| Formula | Symmetry | Theory | Result |
|---|---|---|---|
| Li₂HfO₃ | C2/m, monoclinic | r2SCAN+D3(BJ)-ATM | max. Γ phonon freq. (computed cell) 667.0 cm-1 |
| InAlGa2As4 | I-4 | PET-OMat-S (machine-learned potential) | max. Γ phonon freq. (computed cell) 325.9 cm-1; energy relative to the composition-weighted average of InGa₃As₄ and InAl₃As₄ in their I4̄2m forms 0.897 meV per atom |